{"compound": "GaP", "system": "Pd-on-Ga substitution", "method": "HSE06 hybrid DFT", "highest stable charge state [e]": 1}
{"compound": "Ge(111) with a full layer of Br, one on each top Ge atom", "system": "etch step Cl2(g) → Cl (on a further Br) + Cl (on a further Ge), with the surface's Ge-Br parted, which frees BrCl (the first reaction of Cl2 near the Ge-Ge back bond of (*Ge)3GeBr), surface unit cell of 1.25 nm²", "method": "HSE06-D3(BJ)//r2SCAN+rVV10 with a ωB97M-V cluster correction", "remark": "not checked against measurements", "binding energy of the reactant on the surface before reaction (negative if bound) [eV]": -0.16, "reaction energy from the separated reactants to the product [eV]": -0.46}